orthorhombic strontium hafnium oxide(001) (space group Pnma), 11.5 Å thick film by PBE => electron affinity 1.9 eV
Pb₃STe₂(100) (space group I4/mmm), 4.5 Å thick film by PBEsol => electron affinity 3.7 eV